| compound | space group | system | functional | remark | result |
|---|---|---|---|---|---|
| BN | F-43m | vacancy of B next to interstitial H, charge +1, spin 3/2, about C3v symmetry | r2SCAN on HSE06 geometries | a state with opposed spins is lower; not HSE06's ground state | net spin on all the B atoms -0.07 electrons; net spin on all the H atoms 0.06 electrons; net spin on all the N atoms 3.00 electrons |
| 4H-SiC | - | B replacing C paired with P replacing Si, 4H, q = +1, S = 1/2, C(k) and Si(k) sites, approximately C1 symmetry | r2SCAN on HSE06 geometries | - | net spin on all the B atoms 0.27 electrons; net spin on all the C atoms 0.59 electrons; net spin on all the P atoms 0.00 electrons; net spin on all the Si atoms 0.14 electrons |
| β-Si3N4 | P6_3/m | B replacing Si paired with Hf replacing Si, Q = 0, S = 1/2, point group ~Cs | HSE | - | net spin on all the B atoms -0.01 electrons; net spin on all the Hf atoms -0.01 electrons; net spin on all the N atoms 1.01 electrons; net spin on all the Si atoms 0.01 electrons |